L21 MnFe$_{2}$P by DFT (PBE) => maximum local magnetic moment 2.50 μ_B, μ$_{0M}$ 1.09 T, absolute value of the spin polarization at E$_{F}$ 100 %, energy of the lowest non-ferromagnetic order relative to the ferromagnetic state 24 meV per magnetic atom